We ran hybrid DFT (HSE06) on N-for-O substitution with extra H near the interface of a-SiO<sub>2</sub> capping a-InGaZnO<sub>4</sub> (model 2) (at a depth of 1.5 Å in amorphous InGaZnO<sub>4</sub> from interface 1) (remark: one site in one model; the passivant doesn't stay bonded at the defect; includes a wider rearrangement of the stack; an unsure charge correction; its depth differs with its charge; not checked against measurements) and found that its E<sub>b</sub>(H) at constant q = +2 (vs. free H atom, E<sub>b</sub> > 0 means bound) is 4.06 eV. When CuBaAs (P6<sub>3</sub>/mmc) (crystal structure from r2SCAN) is calculated with LAK (remark: without dispersion, so weakly bound layers or chains may lie too far apart; its Fermi surface is small, so slight doping could change this greatly; it has a gap, or nearly one, in some functional, so may be no metal), the (ρ₀λ)_a, constant mean free path is 342 ×10⁻¹⁶ Ω m², the c-axis ρ₀λ figure of merit in the constant-mean-free-path approximation is 678 ×10⁻¹⁶ Ω m² and the ρ·λ (constant-MFP model, with ρ taken as 3/Tr σ) is 410 ×10⁻¹⁶ Ω m². When a Mo atom (in Cl2MoO; bonded to O and 2 Cl, and to 2 N of the surface) of reacted MoO2Cl2 (split into Cl2MoO (on N) and O (on Si)) on NH<sub>2</sub>- and H-passivated Si(100)-2×1 (one of each per dimer, NH<sub>2</sub> lining one side of the row and H the other) (adsorption density 0.85 nm⁻²) is calculated with r²SCAN on r²SCAN+rVV10 geometries (remark: other products may be lower; less sure, as electrons probably drifted into a level that the hole pulls down), the Bader charge of Mo with the core hole (hole charge included) is 1.78 e and the Bader electrons gained by the adsorbate upon core-hole creation (overestimates the charge transfer) is 0.49. When the surface step SiHN(CH<sub>3</sub>)<sub>2</sub>(ads) → N(CH<sub>3</sub>)<sub>2</sub>(ads) + SiH(ads) on CsCl-structured RuSi(110) with mixed Ru/Si termination is calculated with harmonic transition-state theory on RPBE//rev-vdW-DF2, the log10 of the forward rate coefficient in s⁻¹ at 200 °C is 2.4, the log10 of the forward rate coefficient in s⁻¹ at 300 °C is 4.3, the log10 of the forward rate coefficient in s⁻¹ at 400 °C is 5.7 and the base-10 logarithm of the per-site reverse rate constant in s⁻¹ at 300 °C and unit coverages is 12.6. We ran LAK on r²SCAN geometries on a Zn atom (bonded to 4 O at 1.93 to 2.03 Å) in amorphous InGaZnO_x (In/Ga/Zn molar ratio 2/1/1) (defect-free, melt-quenched sample 1) (remark: such values missed their lab check; a learned potential made the glass) and found that its electric quadrupole interaction constant C_Q(⁶⁷Zn) is -15.8 MHz. When the reaction O-H* + Ti(NMe2)4 → O-Ti(NMe2)3* + HNMe2 (Ti(NMe2)4 = tetrakis(dimethylamido)titanium) at a full inhibitor layer of aniline (bound by aniline + OH* → C6H6N* + H2O; 2.7 per nm²), less one molecule per cell, on a-TiO<sub>2</sub> with a surface OH coverage of 4.1 per nm² (1.46 nm² surface unit cell, gas-phase pressure of 10 Pa) is calculated with transition-state theory on HSE06-D3(BJ)//r²SCAN+rVV10 (remark: not checked against measurements; one patch of a glass that a learned potential made; with estimated vibrations), the log10(net TOF / s⁻¹) at 150 °C, without competing reactions is 4.0, the log10(net TOF / s⁻¹) at 250 °C, without competing reactions is 3.5 and the log10(net TOF / s⁻¹) at 350 °C, without competing reactions is 2.3. When the removal of one surface atom as ZnBr2(g) on initially bare amorphous InGaZnO4, after adsorbing 12.0 HBr per nm² (1.16 nm² cell) is calculated with r²SCAN+rVV10 (remark: not checked against measurements; a rebuilt layer, which a real surface needn't reach; an upper bound; one patch of a glass that a learned potential made), the lowest removal energy found among the sites, with any ligands supplied by the surface is 1.64 eV. When the gas-phase dissociative ionization e⁻ + AlMe(OtBu) → AlMe⁺ + OtBu + 2 e⁻ is calculated with CCSD(T)//ωB97X-D3(BJ) (remark: not checked against measurements), the E<sub>th</sub> (thermochemical, 0 K) is 11.32 eV. When Al(CH3CH(CH2)CH3)2(CH2CHCH2) adsorbed on Al/Ir-terminated IrAl(110) is calculated with detailed balance with unit sticking on rev-vdW-DF2 (remark: this method missed its lab check on binding energies; a pose with a barely broken bond is lower; some starts fell apart, so it may be short-lived), the log10 of the thermal desorption rate constant k<sub>des</sub> in s⁻¹ at 200 °C is -10.2, the log10 of the thermal desorption rate constant k<sub>des</sub> in s⁻¹ at 300 °C is -4.8 and the log10 of the thermal desorption rate constant k<sub>des</sub> in s⁻¹ at 400 °C is -1.1. When VN (P-6m2) is calculated with DFT (r2SCAN), the unit cell dimension a is 2.728 angstrom and the cell parameter along the c axis is 2.633 angstrom. We ran r²SCAN ΔSCF on a Si<sub>Hf</sub>-N<sub>O</sub> pair in m-HfO<sub>2</sub> (charge +3, on the O site with 3 Hf at 2.04 to 2.14 Å, atom: Si with 4 O at 1.71 to 1.80 Å and 1 N at 1.82 Å, part of the defect) (remark: such values missed their lab check; the frozen core may make Si's shifts 10 to 20% too large) and found that its Si 2p core-level binding energy shift relative to substitutional Si on the Hf site in charge state 0 is 0.67 eV, its initial-state component of the Si 2p XPS chemical shift, referenced to silicon substituting for hafnium in the 0 charge state is 0.87 eV and its Si 2p XPS shift due to final-state effects (referenced to silicon substituting for hafnium in the 0 charge state) is -0.20 eV. When a Zn atom (bonded to 5 O; 2.67 Å from the defect) at an O vacancy holding two H (charge +2; as one H on metal and a hydroxyl; the missing O was bonded to 2 Ga and 1 Zn; nearest metals Ga at 1.8 Å, Zn at 1.9 Å, Ga at 2.0 Å, Ga at 3.2 Å and Ga at 3.4 Å) in amorphous InGaZnO_x (In/Ga/Zn molar ratio 1/1/4) is calculated with DFT (r2SCAN) (remark: not checked against measurements; a learned potential made the glass; without the cell's charged background, about 0.2 eV higher per unit of positive charge; with the core hole its sign may differ), the Zn 1s binding energy shift without final-state effects, relative to the Zn average in the defect-free film is -0.30 eV and the initial-state contribution to the Zn 1s binding energy shift, referenced to the same atom with no defect present is 0.15 eV. We ran r²SCAN-D4/SMD//B3LYP-D4 on the aqueous cleavage of the Zn-O bond of Zn(OH)(H2O)2-OSn(OH)3 (a cluster model of an oxide of In, Ga, Zn or Sn, such as IGZO or ITO) by oxalic acid (plus 3 explicit H2O, etchant conc. 1 M, route beginning with attachment of the incoming group to the metal) (remark: this method missed its lab check; the vibrations don't confirm a saddle; includes the metal's uptake of water; the metal may hold too few waters; forms with a further bridge, which can be much lower, were left out) and found that its Gibbs free energy change ΔG on going from the separated reactants to the second TS (Zn–O bond formation) at 25 °C is -103.1 kJ/mol. We ran DFT-PBEsol on Ga migration by the vacancy mechanism in Mo (Im-3m) (path: the lowest for long-range travel, on Mo's site, paired with a vacancy of Mo) (remark: this method missed its lab check) and found that its migration barrier at a hydrostatic volumetric strain of -1.5% is 1.443 eV, its migration barrier at a hydrostatic volumetric strain of +1.5% is 1.461 eV, its migration energy at -2% biaxial strain in the (110) plane for the most favorable orientation is 1.342 eV, its migration energy at +2% biaxial strain in the (110) plane for the most favorable orientation is 1.352 eV, its E<sub>m</sub> under [100] uniaxial stress at -1% strain (most favourable orientation) is 1.430 eV and its E<sub>m</sub> under [100] uniaxial stress at +1% strain (most favourable orientation) is 1.429 eV. When defect-pyrochlore-type SrGeO<sub>3</sub> (relaxed to zero stress) is calculated with HSE06 on r²SCAN+rVV10 geometries (remark: not checked against measurements; the defect-pyrochlore cell's phonons weren't tested), the ΔE vs. perovskite is 1406.3 meV per formula unit. We ran harmonic transition-state theory on optB88-vdW//rev-vdW-DF2 on the surface step NiCl<sub>2</sub>* + SiCl<sub>3</sub>* → NiCl* + SiCl<sub>4</sub>* on the silicon-terminated (111) face of NiSi<sub>2</sub> (remark: the same calculation in rev-vdW-DF2 missed its lab check on barriers; a lower minimum lies just before the saddle; only an estimate, as no saddle converged; further bonds break past the saddle) and found that its log10 of the forward reaction rate per site in s⁻¹ at unit coverages and 200 °C is 4.3, its log10 of the forward reaction rate per site in s⁻¹ at unit coverages and 300 °C is 5.6 and its log10 of the forward reaction rate per site in s⁻¹ at unit coverages and 400 °C is 6.4.